formula, space group, functional, result
NaAgTiBr6, "P312, No. 149", r²SCAN+rVV10, average Bader volume per Na atom 9.8 Å³; average Bader volume per Ag atom 19.5 Å³; average Bader volume per Ti atom 9.3 Å³; average Bader volume per Br atom 35.7 Å³
CsCl-type LaZn, Pm-3m, r2SCAN meta-GGA, average Bader volume per La atom 25.8 Å³; average Bader volume per Zn atom 27.1 Å³